First-principles data

Q: What does r2SCAN meta-GGA give for a Ga atom (bonded to 4 O; 3.38 Å from the defect) at an O vacancy (charge +2; the missing O was bonded to 3 Ga; nearest metals Ga at 1.7 Å, Ga at 2.4 Å, Ga at 2.7 Å, Ga at 2.9 Å and Ga at 3.2 Å) in amorphous GaZnO_x (Ga/Zn = 5/1) (remark: such values missed their lab check; a learned potential made the glass)?
A: The ⁷¹Ga quadrupole coupling C_Q (eQV_zz/h) is 13.7 MHz and the quadrupolar asymmetry parameter η_Q is 0.34.

Task: estimate the r2SCAN meta-GGA result for a Ga atom (bonded to 4 O; 2.40 Å from the defect) at interstitial H (charge -1; as a hydroxyl; nearest metals Ga at 2.4 Å, Ga at 2.4 Å, Ga at 2.5 Å, Ga at 2.7 Å and In at 2.9 Å) in amorphous InGaO_x (In/Ga = 1/2) (remark: such values missed their lab check; a learned potential made the glass; metals trap two of the electrons, and in HSE06 such forms are almost never as stable as charge +1; includes a lasting rearrangement of the glass; the sign means little, as η is near 1).
Answer: ⁷¹Ga quadrupole coupling C_Q (eQV_zz/h) -13.3 MHz and quadrupolar asymmetry parameter η_Q 0.91

Task: estimate the HSE06 on r2SCAN geometries result for a Ga atom (bonded to 5 O; 3.86 Å from the defect) at interstitial H (charge -1; as H on metal; nearest metals Zn at 1.7 Å, Ga at 1.7 Å, Ga at 3.2 Å, Ga at 3.3 Å and Ga at 3.4 Å) in amorphous GaZnO_x (Ga/Zn = 2/1) (remark: such values missed their lab check; a learned potential made the glass; usually not the lowest form at this charge; includes a lasting rearrangement of the glass).
Answer: ⁷¹Ga quadrupole coupling C_Q (eQV_zz/h) -12.3 MHz

Q: What does r2SCAN meta-GGA give for a Ga atom (bonded to 6 O at 1.92 to 2.26 Å) in amorphous In-Ga-Zn oxide (In:Ga:Zn = 1:4:1) (defect-free, quenched sample 8) (remark: such values missed their lab check; a learned potential made the glass)?
A: The ⁷¹Ga quadrupole coupling C_Q (eQV_zz/h) is 20.6 MHz and the quadrupolar asymmetry parameter η_Q is 0.41.

Q: What does r2SCAN meta-GGA give for a Ga atom (bonded to 4 O; 3.82 Å from the defect) at an O vacancy (charge 0; the missing O was bonded to 3 Ga; nearest metals Ga at 1.7 Å, Ga at 1.7 Å, Ga at 2.1 Å, Ga at 3.1 Å and Ga at 3.2 Å) in Ga2O3 with an amorphous structure (remark: such values missed their lab check; a learned potential made the glass; the sign means little, as η is near 1)?
A: The ⁷¹Ga quadrupole coupling C_Q (eQV_zz/h) is 21.9 MHz and the quadrupolar asymmetry parameter η_Q is 0.97.

Q: What does HSE06 on r2SCAN geometries give for a Ga atom (bonded to 5 O; 2.62 Å from the defect) at interstitial H (charge +1; as a hydroxyl; nearest metals Ga at 2.4 Å, Ga at 2.5 Å, Ga at 2.6 Å, Ga at 3.0 Å and Ga at 3.4 Å) in amorphous InGaO_x (In/Ga = 1/5) (remark: such values missed their lab check; a learned potential made the glass)?
A: The ⁷¹Ga quadrupole coupling C_Q (eQV_zz/h) is 12.3 MHz.